DFT results

compound & space group & method & result \\
\hline
K$_{2}$Rb$_{2}$OAt$_{2}$ & I4/mmm & r²SCAN+rVV10 & electron DOS effective mass 0.29 m₀; conduction-band effective DOS at 300 K 4e+18 cm⁻³; energy distance from the lowest conduction band to the next 1.22 eV; hole effective mass 2.4 m₀; m*$_{DOS}$,h 6.8 m₀; effective valence band density of states (300 K) 4.5e+20 cm⁻³ \\
Ir$_{2}$Ti & Cmmm & r2SCAN meta-GGA & bulk modulus K 287 GPa \\
Ba3La2YTe6 & C2/m & r²SCAN+rVV10 & nearest-neighbour Y–Te distance 3.14 Å; nearest-neighbour La–Te distance 3.25 Å; nearest-neighbour Ba–Te distance 3.41 Å \\
Cs$_{2}$PoBr$_{2}$Cl$_{4}$ & I4/mmm & r²SCAN+rVV10 & hole eff. mass (ab plane) 2.7 m₀; effective hole mass along the crystallographic c axis 0.86 m₀ \\
Ga$_{3}$ZnAg$_{3}$ & P6$_{3}$/m & r2SCAN meta-GGA & Ga 4p electron count per atom (filled states) 2.3; occupied Ga 4p band centre relative to E$_{F}$ -4.31 eV \\
Ca3RhZn & Pmmn & r2SCAN meta-GGA & elastic modulus c$_{11}$ 63.8 GPa; elastic modulus c$_{12}$ 33.5 GPa; elastic modulus c$_{13}$ 28.9 GPa; elastic modulus c$_{22}$ 43.4 GPa; elastic modulus c$_{23}$ 9.7 GPa; elastic modulus c$_{33}$ 60.5 GPa \\
Cu$_{2}$NiZr$_{3}$ & Cmmm & r2SCAN meta-GGA & slope of ln(magnetic moment) vs. ln(volume) 2.24; bulk modulus (K) 129 GPa \\
Sn$_{3}$As$_{2}$Te$_{6}$ & P$\bar{3}$ & r²SCAN+rVV10 & nearest-neighbour As–Te distance 2.66 Å; nearest-neighbour Sn–Te distance 3.12 Å \\
Zr6Ni16Si7 & Fm-3m & r2SCAN meta-GGA & modulus of rigidity (G) 109 GPa; tensile modulus 278 GPa; Poisson's ratio (μ) 0.27; ρ$_{calc}$ 7.57 g/cm^3; bulk modulus (K) 205 GPa; universal anisotropy index (5G_V/G$_{R}$ + K$_{V}$/K$_{R}$ − 6) 0.02 \\
AlAg$_{2}$CuY$_{4}$ & R$\bar{3}$m & r2SCAN meta-GGA & real part of the dielectric constant at a wavelength of 633 nm -1.1; Im(ε) at 633 nm 12 \\
LaCaTe$_{2}$ & P4/mmm & r²SCAN+rVV10 & calculated E$_{gap}$ with SO coupling 0.00 eV \\
Na$_{6}$SbF$_{12}$ & R$\bar{3}$ & r2SCAN meta-GGA & volume per atom 14.3 Å3/atom \\
PbS$_{3}$ & P2$_{1}$/m & r²SCAN+rVV10 & elastic modulus c$_{44}$ 19.4 GPa; elastic modulus c$_{55}$ 6.9 GPa; elastic modulus c$_{66}$ 15.2 GPa; elastic modulus c$_{15}$ -0.4 GPa; elastic modulus c$_{25}$ -3.6 GPa; elastic modulus c$_{35}$ -2.0 GPa \\
Bi$_{2}$Sr$_{2}$O$_{2}$Se$_{3}$ & C2/m & r2SCAN meta-GGA & Bi 6s electron count per atom (filled states) 1.8; DOS-weighted average of E − E$_{VBM}$ over occupied Bi 6s states -9.98 eV; Bi 6p electron count per atom (filled states) 1.8; DOS-weighted average of E − E$_{VBM}$ over occupied Bi 6p states -3.71 eV; O 2p electron count per atom (filled states) 5.2; DOS-weighted average of E − E$_{VBM}$ over occupied O 2p states -3.02 eV \\
BaScTe3 & C2/m & r²SCAN+rVV10 & Bader partial charge averaged over Ba sites 1.42 e; Bader partial charge averaged over Sc sites 1.68 e; Bader partial charge averaged over Te sites -1.03 e \\
Ag2GeO3 & P212121 & r2SCAN meta-GGA & average Bader volume of Ag 18.9 Å3; average Bader volume of Ge 7.8 Å3; average Bader volume of O 13.4 Å3 \\